Computed values

antipolar orthorhombic (Pbca) HfO2 with Se on 6.25% of the anion sites (relaxed lattice, Hf32O60Se4 simulation cell) was studied in r²SCAN (remark: not checked against measurements), where its energy difference from the polar Pca2_1 phase, E − E(Pca2_1) equals -17.9 meV per formula unit.

Within r²SCAN, the monoclinic polymorph of HfO2 (P21/c) with 12.5% overall cation-site Si occupancy built up by filling adjacent cation layers in turn parallel to the bc plane of the polar phase (relaxed lattice, Hf28Si4O64 simulation cell) (remark: not checked against measurements) is found to have an energy difference from the polar Pca2_1 phase, E − E(Pca2_1) of -38.8 meV per formula unit.